DFT results

Crystal & System & Theory & Remark & Result \\
\hline
the reaction CH2CC* + O* → CHCC* + OH* on Mo(321) & - & RPBE//rev-vdW-DF2 & - & activation energy relative to the separately adsorbed reactants 1.51 eV \\
amorphous InGaZnO4 with 6.9 OH per nm² & Hf atom (bonded to 3 N and 5 C, and to O of the surface) of intact adsorbed HfCp(NMe2)3, coverage 0.86 per nm² & PBEsol ΔSCF on r2SCAN+rVV10 geometries & its lab check passed, but had no case like this; one small patch, and a learned potential made the glass; the surface is metastable, as it has a lower form; its calibration, in a metal, may not carry over; less sure for a transition metal in a compound & Hf 4f7/2 BE (vs. E$_{vac}$ of the adsorbate-free surface, one-point calibration to experiment) 20.49 eV \\